Simulation summary

DD-r²SCAN run on monoclinic HfO2 in P21/c, #14, pair made of a substitutional Zr impurity at the Hf site and a missing O atom, O sublattice position coordinated by 4 Hf atoms, mean separation 2.20 Å, total spin magnetization 1 μB (charge state -1), 0 μB (charge state -2) (remark: the spin is unsure; the host also self-traps holes; such values missed their lab check) finished: FWHM at 0 K of the luminescence from hole capture by a centre of charge -2 = 0.46 eV